According to r²SCAN, FeNiAl$_{2}$ (space group P4/mmm) has an interband ε2 (3 eV) of 8.4 and an interband ε2 (5 eV) of 11.

At the r²SCAN level, Ti$_{3}$Mn$_{2}$Au (space group P4/mmm) shows an interband ε2 (3 eV) of 16 and an interband ε2 (5 eV) of 8.9.

At the r2SCAN+rVV10 level, ScHf3Te8 (space group R-3m) shows an interband ε2 (0.5 eV) of 15, an interband ε2 (0.75 eV) of 5.4, an interband ε2 (1 eV) of 2.5, an interband ε2 (1.25 eV) of 2.4, an interband ε2 (1.5 eV) of 14 and an interband ε2 (2 eV) of 12.

According to r²SCAN, Y$_{2}$PdSn$_{6}$ (space group Cmmm) has an interband ε2 (3 eV) of 16 and an interband ε2 (5 eV) of 6.9.

According to r²SCAN, LaPdPtSb2 (space group P4/nmm) has an interband ε2 (0.5 eV) of 58, an interband ε2 (0.75 eV) of 45, an interband ε2 (1 eV) of 25, an interband ε2 (1.25 eV) of 17, an interband ε2 (1.5 eV) of 14 and an interband ε2 (2 eV) of 18.

At the r²SCAN level, Y$_{2}$NiRuZn (space group Imm2) shows an interband ε2 (0.5 eV) of 65, an interband ε2 (0.75 eV) of 51, an interband ε2 (1 eV) of 35, an interband ε2 (1.25 eV) of 27, an interband ε2 (1.5 eV) of 20 and an interband ε2 (2 eV) of 18.

According to r²SCAN, Cu$_{3}$Ag (space group C2/m) has an interband ε2 (3 eV) of 6.3 and an interband ε2 (5 eV) of 5.2.

According to r²SCAN, AgCu$_{2}$SbS$_{4}$ (space group I$\bar{4}$2m) has an interband ε2 (3 eV) of 8.7 and an interband ε2 (5 eV) of 5.9.